Calculated properties

Compound; Symmetry; System; Theory; Remark; Result
Cu5 Pd4 (110) surface; I4/mmm, #139; 5.7 Å film; r2SCAN; -; surface energy 1.69 J/m2
Ga2 In2 Ir1 Sr1; Pmma, #51; -; PET-OMat-S (machine-learned potential); -; enthalpy of formation -0.45 eV per atom
C1 N3 Y8; R-3m, #166; La_Y (next to 3 N), 1 in 32; r²SCAN+SOC; -; substitution energy E_sub 0.52 eV
Ag1 Fe2 Pd6 (001) surface; C2/m, #12; 7.6 Å film; LDA; doubtful: it includes the strain energy of another functional's geometry; surface energy 2.47 J/m2
CoC14N2H18O5; Pm; -; HLE17; -; "calculated largest spacing between adjacent energy levels near the Fermi level 1.201 eV; calculated occupied-unoccupied gap 1.201 eV"
Ga3SiCN3; Pm; -; MS-B86bl; -; "calculated largest spacing between adjacent energy levels near the Fermi level 2.748 eV; calculated occupied-unoccupied gap 2.748 eV"
Cu1 Ga2 Ir2 Ni1 Ti2; P-4m2, #115; Ir_Cu^×, 32-atom cell; r2SCAN; -; "mean radial displacement of the defect's first coordination shell (positive outward) 0.032 Å; maximum host-atom displacement 0.045 Å"
Au4 In2 Pd1; Cmmm, #65; -; HSE06; -; density of states within about 0.4 eV of the Fermi energy 0.306 states/eV per atom
Ag1 Mo3; Cmmm, #65; -; PBEsol; -; mean atomic volume 15.6 A^3/atom
Cd2Si2SbPAs2; C2; -; HSE06; -; mean atomic volume 24.6 A^3/atom
Ge1 Si5 W3; Fmm2, #42; -; r2SCAN; -; density of states within about 0.4 eV of the Fermi energy 0.115 states/eV per atom
Ta4Nb4Ru; I4/mmm; -; PET-OMat-S (machine-learned potential); -; mean atomic volume 17.7 A^3/atom
CuIrS2; P21/m; (010) surface, 12.5 Å film; HSE12; -; calculated direct band gap 1.462 eV
LaCoAl; Pbcm; (100) surface, 11.1 Å film; HSE06; -; calculated band gap E_g 0.00 eV
Al4 Cr2 Zr1; I4/mmm, #139; Zr_Al^×, 28-atom cell; PBEsol; -; density of states within about 0.4 eV of the Fermi energy 0.739 states/eV per atom
Cu4 Ni1 Pt4 (001) surface; I4/mmm, #139; 5.5 Å film; PBEsol; -; magnetization M 0.04 μB per atom